Calculated properties

| Crystal | Symmetry | Theory | Remark | Formation energy referenced to the P6/mmm phases of LaIr₃Rh₂ and LaCo₃Rh₂ [meV/atom] |
|---|---|---|---|---|
| La2Co3Ir3Rh4 | Imm2 | r2SCAN | doubtful: it includes the strain energy of another functional's geometry | 4.362 |